* MgGeN2 in I-42d, no. 122: r²SCAN frequency of the most intense Raman mode 604 cm^-1, percent area of the most intense Raman band 65, scattering efficiency of the most intense Raman band 180 ×10⁻⁹ per cm per sr, total Raman scattering efficiency S 280 ×10⁻⁹ per cm per sr, average high-frequency dielectric constant ε∞ 4.72
* ZnSe in R3m, no. 160: r²SCAN frequency of the most intense Raman mode 202 cm^-1, percent area of the most intense Raman band 26, scattering efficiency of the most intense Raman band 6.2 ×10⁻⁹ per cm per sr, total Raman scattering efficiency S 24 ×10⁻⁹ per cm per sr, average high-frequency dielectric constant ε∞ 6.37 [experimental value: ZnSe (zincblende, F-43m): electronic permittivity = 6.2 (300 K)]